{"compound": "Ag2B2Se3S", "space_group": "C2", "method": "DFT (r2SCAN)", "remark": "signs depend on the cell's orientation", "piezoelectric stress coefficient (e14) [C/m²]": -0.14, "piezoelectric stress coefficient (e16) [C/m²]": -0.12, "piezoelectric stress coefficient (e21) [C/m²]": -0.27, "piezoelectric stress coefficient (e22) [C/m²]": -0.05, "piezoelectric stress coefficient (e23) [C/m²]": 0.20, "piezoelectric stress coefficient (e25) [C/m²]": 0.07}
{"compound": "RbSc(SeO3)2", "space_group": "P6_3mc", "method": "DFT (r2SCAN)", "remark": "signs depend on the cell's orientation", "piezoelectric stress coefficient (e15) [C/m²]": 0.33, "piezoelectric stress coefficient (e31) [C/m²]": 0.06, "piezoelectric stress coefficient (e33) [C/m²]": 0.40}